## ThB$_{4}$ (space group P4/mbm, No. 127), (100) surface plane, top layer ThB, then B
DFT-r2SCAN results
mean in-plane tensile surface stress: 3.7 N/m

## Ti$_{4}$InN (space group Cmcm, No. 63), (010) surface plane, top layer 2 Ti, then TiInN
DFT-r2SCAN results
mean in-plane tensile surface stress: 1.6 N/m